PBE0-D3(BJ)//ωB97X-D3(BJ) predicts that gaseous AsO2I (name: iododioxoarsenic) (remark: not checked against measurements; probably a little low, as the bonds to iodine come out too short) has a vertical electron affinity of 1.72 eV and an anion vertical detachment energy of 3.91 eV.

transition-state theory on ωB97M-V//r²SCAN+rVV10 predicts that the reaction N-H* + HfCpCl3 → N-Hf(C5H5)Cl2* + HCl (HfCpCl3 = trichloro(cyclopentadienyl)hafnium) on amorphous Si3N4 with 4.3 NH2 and 4.3 NH per 100 Å² of surface (1.16 nm² cell, gas at 10 Pa) (remark: r2SCAN+rVV10 missed its lab check on sticking probabilities; its edge-sharing tetrahedra may be unusually reactive; one patch of a glass that a learned potential made; the adsorbed by-product has given its proton to another atom; the slab has a lower form) has a log10 of the net rate per site in s⁻¹, ignoring competing reactions (150 °C) of 2.4, a log10 of the net rate per site in s⁻¹, ignoring competing reactions (250 °C) of 3.1, a log10 of the net rate per site in s⁻¹, ignoring competing reactions (350 °C) of 2.1 and a log10 of the net rate per site in s⁻¹, ignoring competing reactions (450 °C) of 1.3.

PBEsol on r²SCAN geometries predicts that Ti_Ru at the (10-11) CTB in Ru (P63/mmc, No. 194) (remark: not checked against measurements; the reference site may not be converged) has a segregation energy (on the tighter site in the fault plane, negative if bound) of -0.024 eV and a segregation energy (on the lowest site near the fault, negative if bound) of -0.262 eV.

DFT-r2SCAN gives interstitial Li (Li_i) in beta-Ga2O3 (C2/m, No. 12) (charge +1) a distance from Li to Ga (the nearest Ga) of 2.31 Å, a stretching force constant between Li and Ga (the nearest Ga) of 4.6 eV/Å², a distance from Li to Ga (the 2nd nearest Ga) of 2.38 Å and a stretching force constant between Li and Ga (the 2nd nearest Ga) of 4.0 eV/Å².

ωB97X-D3(BJ) gives gaseous S2F2⁻ (doublet, anion of: disulfur difluoride) a least positive Hirshfeld charge on one F atom of -0.53 e, a most positive Hirshfeld charge on one F atom of -0.26 e, a least positive Hirshfeld charge on one S atom of -0.15 e, a most positive Hirshfeld charge on one S atom of -0.07 e, a lowest Hirshfeld spin population on one F atom of 0.02 and a highest Hirshfeld spin population on one F atom of 0.15.

DFT-PBEsol predicts that the close-packed B-type step (triangular microfacet) on the (111) surface of CoSi2 (fluorite structure, unreconstructed, terrace ending in a whole Si-Co-Si layer, one layer high, from the vicinal (110) surface with terraces 4.3 Å wide, second lowest-energy edge termination in PBEsol at midway chemical potentials, whose least coordinated atom is Si with 3 neighbours, with 1 more Si atom per period than the crystal and its terraces would have, for the Co atom with 7 neighbours within 2.76 Å) has an outward displacement from the bulk site (normal to the vicinal surface) of 0.10 Å, a mean change in its bond lengths from the bulk of 1.7 % and a centre of its occupied d states (relative to the Fermi level) of -2.19 eV.

r²SCAN with HSE06 band edges predicts that Bi on Ga's site in GaAl7N8 (Cm) (an ordered alloy, in the growth that favours it most, with chemical potentials relative to the elements of 0 eV for Bi and -0.27 eV for Ga) (remark: not checked against measurements) has a formation energy with Fermi level at valence band top (charge +1) of 2.94 eV, a formation energy with Fermi level at valence band top (charge 0) of 5.59 eV, a formation energy with Fermi level at valence band top (charge -1) of 10.46 eV, a formation energy with Fermi level at valence band top (charge -2) of 15.61 eV and a formation energy with Fermi level in mid gap of 5.56 eV.

DFT-r2SCAN predicts that an O atom (neighbours In at 2.04 Å (which has 5 O), In at 2.06 Å (6 O), In at 2.09 Å (5 O)) in In2O3 in the amorphous state (defect-free, quenched sample 2) (remark: not checked against measurements; a learned potential made the glass) has an initial-state O 1s binding-energy shift (relative to its element's mean in the defect-free film) of -0.39 eV.

rev-vdW-DF2 gives W substituting for S beside an empty S site in the other S sublayer of an unsupported 2H-WS2 monolayer (remark: such values missed their lab check) a transition level above valence band (+1/0) of 0.31 eV, a transition level below conduction band (+1/0) of 1.55 eV, a transition level relative to the vacuum level (+1/0) of -5.62 eV, a transition level above valence band (0/-1) of 1.77 eV, a transition level below conduction band (0/-1) of 0.09 eV and a transition level relative to the vacuum level (0/-1) of -4.16 eV.

PBEsol on rescaled r²SCAN geometries predicts that H_i migration in MoN (Pnma, No. 62) (remark: not checked against measurements) has a migration barrier for diffusion along [010] (without zero-point energy) of 1.01 eV and a migration barrier for diffusion along [010] (with zero-point energy from r2SCAN) of 1.05 eV.

PBEsol on r²SCAN geometries predicts that the (111) intrinsic stacking fault in a zinc-blende ZnSe0.75S0.25 random alloy (without segregation) (remark: the same calculation in r2SCAN missed its lab check) has a fault energy of 17.0 mJ/m².

scalar-relativistic r²SCAN gives an isolated neutral Co–Kr atom pair (lowest electronic state found, head-on collision, by centre-of-mass energy) (remark: not checked against measurements) a distance of closest approach (at 300 eV) of 0.800 Å, a distance of closest approach (at 1000 eV) of 0.577 Å and a distance of closest approach (at 3000 eV) of 0.400 Å.